Within PBEsol, Cs2KInF4 in Cm is found to have a ΔH_f of -2.40 eV atom⁻¹. Within GAM, Au3CuGa2 in Pmmn (remark: doubtful: it includes the strain energy of another functional's geometry) is found to have a ΔH_f of -0.07 eV atom⁻¹. Within SCAN+rVV10, an ultrathin sheet of ordered MoS1.25Se0.5Te0.25 in Pm (layer number N = 1) (remark: doubtful: it includes the strain energy of another functional's geometry) is found to have a ΔH_f of -0.76 eV atom⁻¹. Within r²SCAN+SOC, Mg4Pd5Au in P4/mmm (remark: doubtful: it includes the strain energy of another functional's geometry) is found to have a ΔH_f of -0.62 eV atom⁻¹. Within PBEsol+D3(BJ), In2GaP2As in Cm (remark: doubtful: it includes the strain energy of another functional's geometry) is found to have a ΔH_f of -0.19 eV atom⁻¹. RhPt2Al3 in P4/mmm was studied in optB88-vdW (remark: doubtful: it includes the strain energy of another functional's geometry), where its ΔH_f equals -0.96 eV atom⁻¹. Within HSE06, AuAg4Al in Cmmm (remark: doubtful: it includes the strain energy of another functional's geometry) is found to have a ΔH_f of -0.10 eV atom⁻¹. V2GeO6 in C2/m was studied in vdW-DF2 (remark: doubtful: it includes the strain energy of another functional's geometry), where its ΔH_f equals -2.24 eV atom⁻¹. SrCaIrGaO6 in Cm was studied in r2SCAN, where its ΔH_f equals -2.15 eV atom⁻¹. Ag2HgSiSe3Te in Cm was studied in LDA (remark: doubtful: it includes the strain energy of another functional's geometry), where its ΔH_f equals -0.14 eV atom⁻¹. Within OFR2, BaPdSbO6 in P312 (remark: doubtful: it includes the strain energy of another functional's geometry) is found to have a ΔH_f of -1.45 eV atom⁻¹. Within WC, SrYCuSe3 in P21/m (remark: doubtful: it includes the strain energy of another functional's geometry) is found to have a ΔH_f of -1.57 eV atom⁻¹.